First-principles data

1. In₄AlAsSb₄ in R3m, No. 160: MS2 (remark: doubtful: it includes the strain energy of another functional's geometry) formation energy -0.11 eV/atom
2. Ag₃TaS₂Te₂ in C2, No. 5: DFT (PBEsol) transverse speed of sound in a polycrystal 1.104 km/s, elastic Debye temperature 125.5 K
3. K₆OTe₂ in Fm3̄m, No. 225: r2SCAN+D3(BJ)-ATM static dielectric constant 8.1
4. Hf₂TiC₃ in I4/mmm, No. 139: PET-OMAD-S (machine-learned potential) shear modulus (Hill average) 165.5 GPa, Young's modulus (Hill average) 400.9 GPa, elastic constant C11 447.7 GPa, elastic constant C12 162.0 GPa, elastic constant C13 86.58 GPa, elastic constant C33 517.7 GPa
5. InGa₂Al₃P₆ in Pmm2, No. 25: r2SCAN meta-GGA density 3.393 g/cm³, mean distance to the nearest neighbour 2.379 Å, lattice constant a 3.913 Å, lattice constant b 11.75 Å, lattice constant c 5.545 Å, mean distance from the P site to its 4 nearest neighbours 2.400 Å
6. MgZnHfTiN₄ in P2/m, No. 10, +2.4% biaxial strain in the (001) plane, other dimensions held: DFT (PBEsol) energy relative to the unstrained cell 17.97 meV/atom, mean in-plane stress, positive in tension 10.96 GPa
7. TiSi₄C₅ in I4̄m2, No. 119: r2SCAN meta-GGA lowest optical phonon at the zone centre (negative if imaginary) 161.0 cm⁻¹, mean lattice thermal conductivity at 300 K 126.6 W/(m K), lattice thermal conductivity across the c axis at 300 K 160.6 W/(m K), mean lattice thermal conductivity at 300 K with a single isotope of each element 142.3 W/(m K)
8. HfTiNbN₃ in I4mm, No. 107, at 1.5 GPa: OFR2 volume 10.6 Å³/atom